First-principles data

Ba-substituted polar orthorhombic Hf0.5Zr0.5O2 with Ba on 3.12% of cation sites and 1.56% of the O sites vacant to compensate it, (001) film with εxx = εyy = -3% in the film plane, one quasirandom Zr16Hf15BaO63 supercell, monodomain, index 1 for the long axis, index 3 for the polarization direction relative to fluorite by r2SCAN (remark: not checked against measurements; functionals disagree widely) -> effective piezoelectric coefficient d33,f of a clamped film along the film normal -1.11 pm/V
Al-substituted polar orthorhombic HfO2 with Al on 12.5% of cation sites and 3.12% of the O sites vacant to compensate it, (001) film with εxx = εyy = +2% in the film plane, one quasirandom Hf28Al4O62 supercell, monodomain, index 1 for the long axis, index 3 for the polarization direction relative to fluorite by r²SCAN+rVV10 (remark: not checked against measurements; a more distorted form of the stress-free polar phase is lower) -> effective piezoelectric coefficient d33,f of a clamped film along the film normal -9.47 pm/V
wurtzite-type GaN with magnesium substituted on 16.7% and zirconium on 16.7% of the cation sites, (0001)-oriented film at -2% biaxial strain, single Ga32Mg8Zr8N48 special quasirandom structure, monodomain by r2SCAN (remark: the same calculation in r2SCAN+rVV10 missed its lab check) -> effective piezoelectric coefficient d33,f of a clamped film along the film normal 3.97 pm/V
polar orthorhombic (Pca21) Hf0.5Zr0.5O2 with Ti on 12.5% of the cation sites, (111) film with εxx = εyy = 0% in the film plane, one quasirandom Hf14Zr14Ti4O64 supercell, monodomain, index 1 for the long axis, index 3 for the polarization direction relative to fluorite by r2SCAN (remark: not checked against measurements) -> effective piezoelectric coefficient d33,f of a clamped film along the film normal -5.20 pm/V
wurtzite GaN doped with 16.7% Y on the cation sites, (0001)-oriented film at -3% biaxial strain, single Ga40Y8N48 special quasirandom structure, monodomain by r²SCAN+rVV10 (remark: this method missed its lab check) -> effective piezoelectric coefficient d33,f of a clamped film along the film normal 1.99 pm/V
Gd-substituted polar orthorhombic Hf0.5Zr0.5O2 with Gd on 6.25% of cation sites and 1.56% of the O sites vacant to compensate it, (001) film with εxx = εyy = -3% in the film plane, one quasirandom Hf15Zr15Gd2O63 supercell, monodomain, index 1 for the long axis, index 3 for the polarization direction relative to fluorite by PBEsol (remark: not checked against measurements; functionals disagree widely) -> effective piezoelectric coefficient d33,f of a clamped film along the film normal -1.72 pm/V
polar o-ZrO2 co-doped on the cation sublattice with Gd (12.5%) and Ta (12.5%), cell and ions relaxed to zero stress, single Zr24Gd4Ta4O64 SQS cell, single-domain state, 1 along the long axis, 3 along P measured from the fluorite phase by LDA (remark: not checked against measurements) -> d33,f (clamped film, along c) -6.09 pm/V
wurtzite AlN doped with 16.7% B on the cation sites, (0001)-oriented film at -2% biaxial strain, single Al40B8N48 special quasirandom structure, monodomain by PBEsol (remark: the same calculation in r2SCAN+rVV10 missed its lab check; linear only in small strains; functionals disagree widely) -> effective piezoelectric coefficient d33,f of a clamped film along the film normal 1.50 pm/V